{"formula": "Al4As3PO16", "sg": "I-4", "case": "+3% uniaxial strain along [001], other dimensions held", "xc": "GGA-PBE", "average electron effective mass [m0]": 0.67}
{"formula": "rhombohedral SnSi₅C₆", "sg": "No. 146", "xc": "PBE+D3(BJ)", "average electron effective mass [m0]": 0.38}
{"formula": "monoclinic W₅S₆Se₄", "sg": "No. 8", "case": "-0.8% (001) biaxial strain", "xc": "LDA", "remark": "doubtful", "average electron effective mass [m0]": 0.56}
{"formula": "hexagonal InS (indium(II) sulfide)", "sg": "No. 194", "case": "at the lattice parameters of InSe", "xc": "LDA (VWN)", "remark": "doubtful: the gap is so narrow that the bands may be inverted", "average electron effective mass [m0]": 0.09, "experimental value": "unstrained InS (orthorhombic, Pnnm): electron mass 0.4 m_e"}
{"formula": "rhombohedral KSn₄P₃O₁₂", "sg": "No. 161", "case": "+2.4% (0001) biaxial strain", "xc": "GGA-PBEsol", "remark": "doubtful: the cells may differ in a second way, such as a distortion that only some of them made, so their differences needn't come from the stated change", "average electron effective mass [m0]": 1.30}
{"formula": "TiSiO4", "sg": "F-43m", "xc": "SCAN", "average electron effective mass [m0]": 3.84}
{"formula": "tetragonal BaZrO₂I₂", "sg": "No. 99", "case": "at the lattice parameters of SrZrO₂I₂", "xc": "PBE+D3(BJ)", "average electron effective mass [m0]": 0.65}
{"formula": "Ba2AlTaO6", "sg": "P4/mmm", "case": "+2% biaxial strain in the (100) plane, other dimensions held", "xc": "GGA-PBEsol", "remark": "doubtful", "average electron effective mass [m0]": 0.42}